According to DFT (r2SCAN), triclinic ZrMo$_2$O$_5$ (P-1, no. 2) has a formation energy of -2.55 eV per atom.
At the r²SCAN+U level, orthorhombic Fe$_3$VO$_6$ (Ibca, no. 73) shows a formation energy of -1.88 eV per atom.
At the r²SCAN+U level, trigonal MgAs$_2$O$_6$ (P321, no. 150) (treated as non-magnetic) shows a formation energy of -1.82 eV per atom.
According to optB86b-vdW, monoclinic RuS$_6$ (P2$_1$/c, no. 14) has a formation energy of -0.11 eV per atom.
According to r²SCAN+U+rVV10, monoclinic Ni$_2$SnO$_5$ (C2/c, no. 15) has a formation energy of -1.27 eV per atom.
According to DFT (r2SCAN), monoclinic TiTa$_3$C (Pm, no. 6) has a formation energy of -0.35 eV per atom.
According to DFT (r2SCAN), trigonal SrYSnSb$_3$ (P3m1, no. 156) has a formation energy of -0.85 eV per atom.
At the DFT (r2SCAN) level, tetragonal LaCo$_2$As$_2$ (I4/mmm, no. 139) shows a formation energy of -0.76 eV per atom.
According to DFT (r2SCAN), tetragonal Co$_4$Pt$_4$Ga (I4/mmm, no. 139) has a formation energy of -0.17 eV per atom.
At the DFT (r2SCAN) level, trigonal BaTa$_3$Zn$_5$ (P-3m1, no. 164) shows a formation energy of -0.13 eV per atom.
At the r²SCAN+U level, orthorhombic NiV$_2$O$_4$ (Imma, no. 74) shows a formation energy of -2.11 eV per atom.
According to r²SCAN+rVV10, monoclinic Sn$_3$O$_5$Te (P2/m, no. 10) has a formation energy of -1.61 eV per atom.
At the DFT (r2SCAN) level, monoclinic VMoCoAgZnSi (Pm, no. 6) shows a formation energy of -0.16 eV per atom.
At the DFT (r2SCAN) level, tetragonal SrCu$_2$S$_2$ (I4$_1$/amd, no. 141) shows a formation energy of -1.08 eV per atom.
At the DFT (r2SCAN) level, trigonal Tc$_2$Ag$_2$Zn (P-3m1, no. 164) (treated as non-magnetic) shows a formation energy of 0.00 eV per atom.
According to r²SCAN+rVV10, trigonal YBiIn$_2$O$_6$ (P3, no. 143) has a formation energy of -2.24 eV per atom.
According to DFT (r2SCAN), tetragonal Th$_5$Fe$_4$OsC$_5$H$_5$ (P4$_2$/m, no. 84) has a formation energy of -0.34 eV per atom.
According to r²SCAN+U+rVV10, orthorhombic Fe$_3$Sb$_2$O$_4$Br$_4$ (Cmce, no. 64) has a formation energy of -1.22 eV per atom.
According to DFT (r2SCAN), tetragonal Ta$_2$MoN (P4/nmm, no. 129) has a formation energy of -0.58 eV per atom.
According to DFT (r2SCAN), CaAg2WS4 (P3) has a formation energy of -0.92 eV per atom.
According to r²SCAN+rVV10, trigonal CuSe (copper(II) selenide) (P-3m1, no. 164) has a formation energy of -0.12 eV per atom. In the lab, CuSe (α, P63/mmc) shows a formation enthalpy of -39.5 kJ/mol (298.15 K, direct synthesis calorimetry).
According to r²SCAN+rVV10, monoclinic PdGaF$_7$ (C2, no. 5) has a formation energy of -2.07 eV per atom.
At the r²SCAN+U level, orthorhombic Lu$_3$CuO$_6$ (Ibca, no. 73) shows a formation energy of -3.04 eV per atom.
According to r²SCANh, hexagonal Be$_7$B$_2$C$_3$ (P6$_3$mc, no. 186) has a formation energy of -0.02 eV per atom.